Crystal	System	Functional	Remark	E(0/-2) − E_V, with E_V of amorphous HfO₂ [eV]
W on Hf's site near the interface of amorphous HfO2 on amorphous SiO2	0.3 Å into the amorphous HfO2 from interface 2, at a site bonded to 7 O	hybrid DFT (HSE06)	one site in one model; a metastable level; includes a wider rearrangement of the stack; not converged with the cell's size; this method missed its lab check	4.14